Computed values

## TiPd2 (No. 139), Cu replacing Ti, substituted fraction x = 1/9
optB88-vdW results
remark: doubtful: it includes the strain energy of another functional's geometry
substitution energy: 1.66 eV

## Pd3Se2 (No. 63), Br replacing Se (8-fold site), substituted fraction x = 1/12
HSE06 results
remark: doubtful: it includes the strain energy of another functional's geometry
substitution energy: 0.52 eV

## CoAuSn2 (P-3m1), Ru substituting for Co, 1 in 9
HSE06 results
substitution energy: -0.48 eV

## clinopyroxene MgGeO3 (No. 15), Sc replacing Mg (site 2 of 2), substituted fraction x = 1/8
PBEsol results
substitution energy: -0.55 eV

## KHO (No. 14), Cs replacing K, substituted fraction x = 1/24
PET-OMat-S (machine-learned potential) results
remark: doubtful: the cells may differ in a second way, such as a distortion that only some of them made, so their differences needn't come from the stated change
substitution energy: 0.38 eV

## Sc4Pt2NiZn (No. 166), Zr replacing Sc (14-fold site), substituted fraction x = 1/16
r2SCAN results
substitution energy: 0.54 eV

## Ta2Ni9Al (No. 123), Mn replacing Ta, substituted fraction x = 1/8
PET-OMat-S (machine-learned potential) results
substitution energy: 0.12 eV

## YPtPdIn (No. 186), Ti replacing Y, substituted fraction x = 1/8
HSE06 results
substitution energy: 1.94 eV

## ordered InSe0.75S0.25 (No. 44), As replacing Se (site 1 of 3), substituted fraction x = 1/12
vdW-DF3-opt1 results
substitution energy: 1.57 eV

## α′-Ag3In (Pm-3m), Pd substituting for In, 1 in 8
r2SCAN+rVV10+SOC results
remark: doubtful: it includes the strain energy of another functional's geometry
substitution energy: -0.24 eV

## Ta5Si3 (No. 69), Ni replacing Si (9-fold site), substituted fraction x = 1/12
PBEsol results
remark: doubtful
substitution energy: 0.67 eV

## Ni3Sn (No. 139), Bi replacing Sn, substituted fraction x = 1/8
r2SCAN+SOC results
substitution energy: 1.57 eV

## Ni5Cu3In4 (No. 10), Ge replacing In (next to 3 Cu and 7 Ni), substituted fraction x = 1/8
LDA results
remark: doubtful: it includes the strain energy of another functional's geometry
substitution energy: -0.99 eV

## TiPdGe (No. 157), Ru replacing Pd, substituted fraction x = 1/9
HSE06 results
substitution energy: 0.19 eV

## Pt7Cu (Fm-3m), Pb substituting for Cu, 1 in 4
optB86b-vdW results
remark: doubtful: it includes the strain energy of another functional's geometry
substitution energy: 0.40 eV

## AgCuGa4 (No. 123), Pb replacing Ag, substituted fraction x = 1/4
PET-MAD-S 1.6 (machine-learned potential) results
substitution energy: 0.72 eV

## Li3TaO4 (No. 13), Pt replacing Li (site 3 of 3), substituted fraction x = 1/12
SCAN+rVV10 results
remark: doubtful: it includes the strain energy of another functional's geometry
substitution energy: 6.96 eV

## TaP (No. 109), Sn replacing Ta, substituted fraction x = 1/18
r2SCAN+rVV10 results
substitution energy: 4.81 eV

## LaIrZn (No. 157), Al replacing Zn, substituted fraction x = 1/9
r2SCAN results
substitution energy: -0.73 eV

## ordered GaP0.625As0.375 (No. 1), S replacing As (site 3 of 3), substituted fraction x = 1/6
r2SCAN+D3(BJ)-ATM results
remark: doubtful
substitution energy: 0.52 eV

## 3R-CuInO2, Rh replacing In, substituted fraction x = 1/7
r2SCAN results
substitution energy: 2.13 eV

## Co3Si (P63/mmc), Cd substituting for Co, 1 in 18
LDA results
remark: doubtful: it includes the strain energy of another functional's geometry
substitution energy: 2.57 eV

## CaNi4Ga8 (No. 12), Cd replacing Ga (site 3 of 4), substituted fraction x = 1/16
r2SCAN results
substitution energy: 0.75 eV

## LaYb3S6 (No. 11), As replacing S (site 1 of 6), substituted fraction x = 1/24
mBEEF results
remark: doubtful: it includes the strain energy of another functional's geometry
substitution energy: 9.45 eV

## Pd3Au8 (No. 12), Hg replacing Au (site 3 of 4), substituted fraction x = 1/24
r2SCAN results
substitution energy: -0.08 eV

## GeSi2 (No. 53), Al replacing Si (next to 4 Si), substituted fraction x = 1/16
HSE06 results
remark: doubtful: it includes the strain energy of another functional's geometry
substitution energy: 0.98 eV

## kesterite-type Cu2ZnGeTe4, Nb replacing Ge, substituted fraction x = 1/4
PBEsol results
substitution energy: 0.73 eV

## Ta7Mo (No. 12), Nb replacing Ta (next to 8 Ta), substituted fraction x = 1/28
rev-vdW-DF2 results
remark: doubtful: it includes the strain energy of another functional's geometry
substitution energy: 0.00 eV

## La2Au (No. 62), Ni replacing Au, substituted fraction x = 1/8
r2SCAN results
substitution energy: 1.31 eV

## D022 VAl3, Pd replacing vanadium, substituted fraction x = 1/9
optB88-vdW results
remark: doubtful: it includes the strain energy of another functional's geometry
substitution energy: 0.07 eV

## Cu4In3AlSe8 (No. 1), Hg replacing In (site 1 of 3), substituted fraction x = 1/6
r2SCAN results
substitution energy: 1.26 eV

## Sc4SiS3 (I4/mmm), Te substituting for S (site 1 of 2), 1 in 12
PET-OMAD-S (machine-learned potential) results
substitution energy: 2.16 eV